{"compound": "gaseous Al(O)Me", "system": "name: methyloxoaluminium", "method": "G0W0@ωB97X-D3(BJ)//ωB97X-D3(BJ)", "EB of occupied level 1 (numbered from the HOMO, degenerate levels grouped) [eV]": 9.7}
{"compound": "gaseous RhF(CO)3", "system": "name: tricarbonylfluororhodium", "method": "G0W0@ωB97X-D3(BJ)//ωB97X-D3(BJ)", "remark": "not checked against measurements", "EB of occupied level 1 (numbered from the HOMO, degenerate levels grouped) [eV]": 9.1, "EB of occupied level 2 (numbered from the HOMO, degenerate levels grouped) [eV]": 9.7, "EB of occupied level 3 (numbered from the HOMO, degenerate levels grouped) [eV]": 10.4, "EB of occupied level 4 (numbered from the HOMO, degenerate levels grouped) [eV]": 10.6, "EB of occupied level 5 (numbered from the HOMO, degenerate levels grouped) [eV]": 12.6, "EB of occupied level 6 (numbered from the HOMO, degenerate levels grouped) [eV]": 12.8}
{"compound": "gaseous PCl2Br", "system": "name: bromodichlorophosphine", "method": "G0W0@ωB97X-D3(BJ)//ωB97X-D3(BJ)", "EB of occupied level 1 (numbered from the HOMO, degenerate levels grouped) [eV]": 10.3, "EB of occupied level 2 (numbered from the HOMO, degenerate levels grouped) [eV]": 11.2, "EB of occupied level 3 (numbered from the HOMO, degenerate levels grouped) [eV]": 12.1, "EB of occupied level 4 (numbered from the HOMO, degenerate levels grouped) [eV]": 12.8, "EB of occupied level 5 (numbered from the HOMO, degenerate levels grouped) [eV]": 14.2, "EB of occupied level 6 (numbered from the HOMO, degenerate levels grouped) [eV]": 14.9}
{"compound": "gaseous BBr", "system": "name: boron monobromide", "method": "G0W0@ωB97X-D3(BJ)//ωB97X-D3(BJ)", "EB of occupied level 1 (numbered from the HOMO, degenerate levels grouped) [eV]": 10.0, "EB of occupied level 2 (numbered from the HOMO, degenerate levels grouped) [eV]": 12.5, "EB of occupied level 3 (numbered from the HOMO, degenerate levels grouped) [eV]": 16.3}
{"compound": "gaseous EtCOMe", "system": "name: 2-butanone", "method": "G0W0@ωB97X-D3(BJ)//ωB97X-D3(BJ)", "EB of occupied level 1 (numbered from the HOMO, degenerate levels grouped) [eV]": 9.8, "EB of occupied level 2 (numbered from the HOMO, degenerate levels grouped) [eV]": 12.6, "EB of occupied level 3 (numbered from the HOMO, degenerate levels grouped) [eV]": 13.2, "EB of occupied level 4 (numbered from the HOMO, degenerate levels grouped) [eV]": 14.5, "EB of occupied level 5 (numbered from the HOMO, degenerate levels grouped) [eV]": 15.0, "EB of occupied level 6 (numbered from the HOMO, degenerate levels grouped) [eV]": 15.4}
{"compound": "gaseous SbCl3(OMe2)", "system": "name: trichloro(dimethyl ether)antimony", "method": "G0W0@ωB97X-D3(BJ)//ωB97X-D3(BJ)", "EB of occupied level 1 (numbered from the HOMO, degenerate levels grouped) [eV]": 10.1}
{"compound": "gaseous PtF3", "system": "name: platinum trifluoride", "method": "G0W0@ωB97X-D3(BJ)//ωB97X-D3(BJ)", "remark": "not checked against measurements", "EB of occupied level 1 (numbered from the HOMO, degenerate levels grouped) [eV]": 11.8, "EB of occupied level 2 (numbered from the HOMO, degenerate levels grouped) [eV]": 12.1, "EB of occupied level 3 (numbered from the HOMO, degenerate levels grouped) [eV]": 12.6, "EB of occupied level 4 (numbered from the HOMO, degenerate levels grouped) [eV]": 12.6, "EB of occupied level 5 (numbered from the HOMO, degenerate levels grouped) [eV]": 12.8, "EB of occupied level 6 (numbered from the HOMO, degenerate levels grouped) [eV]": 13.0}
{"compound": "gaseous RhMe2", "system": "name: dimethylrhodium", "method": "G0W0@ωB97X-D3(BJ)//ωB97X-D3(BJ)", "remark": "not checked against measurements", "EB of occupied level 1 (numbered from the HOMO, degenerate levels grouped) [eV]": 8.2, "EB of occupied level 2 (numbered from the HOMO, degenerate levels grouped) [eV]": 8.4, "EB of occupied level 3 (numbered from the HOMO, degenerate levels grouped) [eV]": 8.4, "EB of occupied level 4 (numbered from the HOMO, degenerate levels grouped) [eV]": 8.7, "EB of occupied level 5 (numbered from the HOMO, degenerate levels grouped) [eV]": 8.8, "EB of occupied level 6 (numbered from the HOMO, degenerate levels grouped) [eV]": 10.2}
{"compound": "gaseous BH2(CF3)", "system": "name: (trifluoromethyl)borane", "method": "G0W0@ωB97X-D3(BJ)//ωB97X-D3(BJ)", "EB of occupied level 1 (numbered from the HOMO, degenerate levels grouped) [eV]": 13.3, "EB of occupied level 2 (numbered from the HOMO, degenerate levels grouped) [eV]": 14.2, "EB of occupied level 3 (numbered from the HOMO, degenerate levels grouped) [eV]": 15.3, "EB of occupied level 4 (numbered from the HOMO, degenerate levels grouped) [eV]": 15.9, "EB of occupied level 5 (numbered from the HOMO, degenerate levels grouped) [eV]": 16.9, "EB of occupied level 6 (numbered from the HOMO, degenerate levels grouped) [eV]": 17.3}
{"compound": "gaseous SiHF2", "system": "name: difluorosilyl radical", "method": "G0W0@ωB97X-D3(BJ)//ωB97X-D3(BJ)", "remark": "not checked against measurements", "EB of occupied level 1 (numbered from the HOMO, degenerate levels grouped) [eV]": 9.9, "EB of occupied level 2 (numbered from the HOMO, degenerate levels grouped) [eV]": 14.3, "EB of occupied level 3 (numbered from the HOMO, degenerate levels grouped) [eV]": 14.9, "EB of occupied level 4 (numbered from the HOMO, degenerate levels grouped) [eV]": 15.9, "EB of occupied level 5 (numbered from the HOMO, degenerate levels grouped) [eV]": 16.3, "EB of occupied level 6 (numbered from the HOMO, degenerate levels grouped) [eV]": 16.7}
{"compound": "gaseous C2F2", "system": "name: difluoroacetylene", "method": "G0W0@ωB97X-D3(BJ)//ωB97X-D3(BJ)", "EB of occupied level 1 (numbered from the HOMO, degenerate levels grouped) [eV]": 11.4, "EB of occupied level 2 (numbered from the HOMO, degenerate levels grouped) [eV]": 17.9, "EB of occupied level 3 (numbered from the HOMO, degenerate levels grouped) [eV]": 18.5}
{"compound": "gaseous PtOCl2", "system": "name: dichlorooxoplatinum", "method": "G0W0@ωB97X-D3(BJ)//ωB97X-D3(BJ)", "remark": "not checked against measurements; a ground state's spin is unsure", "EB of occupied level 1 (numbered from the HOMO, degenerate levels grouped) [eV]": 10.5, "EB of occupied level 2 (numbered from the HOMO, degenerate levels grouped) [eV]": 10.5, "EB of occupied level 3 (numbered from the HOMO, degenerate levels grouped) [eV]": 10.9, "EB of occupied level 4 (numbered from the HOMO, degenerate levels grouped) [eV]": 11.7, "EB of occupied level 5 (numbered from the HOMO, degenerate levels grouped) [eV]": 11.7, "EB of occupied level 6 (numbered from the HOMO, degenerate levels grouped) [eV]": 11.8}